Computed values

formula & space group & system & functional & remark & result \\
\hline
tetragonal intermetallic CrNi2Ir & P4/mmm & - & r²SCAN & - & magnetization M 0.38 μ_B/atom \\
hexagonal manganese vanadium sulfide Mn2VS3 & P-6m2 & - & r²SCAN+rVV10 & - & magnetization M 0.00 μ_B/atom \\
orthorhombic indium vanadium telluride InVTe3 & Pnma & - & r²SCAN+rVV10 & the magnetic order is undecided & maximum magnetic moment on an individual atom 2.05 μ_B; spontaneous magnetization 0.16 T; energy of the lowest non-ferromagnetic order relative to the ferromagnetic state 2 meV per magnetic atom \\
tetragonal intermetallic TiCoPd2 & P4/mmm & double counting: fixed, bands: pbesol, kelvin: 600 & PBEsol+DMFT at 600 K with a fixed double counting & - & magnetic-ion PDOS normalized to the total DOS at the poorer DMFT gap edge (0 when the gap is absent or determined by a wide band) 0.00 % \\
Li6TiSi & P4/mmm & - & r²SCAN & - & formation energy from the elements 0.01 eV/atom \\
cubic TeO3 & Fd-3m & (100) surface plane & r²SCAN & - & surface energy per unit area 0.97 J/m² \\
orthorhombic scandium tungsten carbide ScWC & Pmmn & ISPIN = 1 & r²SCAN & - & theoretical density 9.17 g/cm^3; cohesive energy of the solid 6.83 eV/atom; total DOS at the Fermi energy 0.692 per eV per atom \\
triclinic nickel platinum sulfide NiPtS2 & P1 & - & r²SCAN+rVV10 & - & magnetization M 0.00 μ_B/atom \\